{"compound": "FeRu2Ir6", "space_group": "C2/m", "method": "r²SCAN", "average partial charge on iron by Bader partitioning [e]": 0.76, "average partial charge on ruthenium by Bader partitioning [e]": 0.24, "average partial charge on iridium by Bader partitioning [e]": -0.20}